compound; symmetry; method; result
BiPr₃Te₂; Cmmm; r2SCAN+rVV10; "density 7.37 g/cm³; energy above competing phases 0 meV/atom; states at Fermi level 0.45 per eV per atom"
ZrSc₂N₃; Immm; DFT (r2SCAN); "density 5.33 g/cm³; energy above competing phases -1 meV/atom; cohesive energy 6.83 eV/atom; states at Fermi level 0.19 per eV per atom"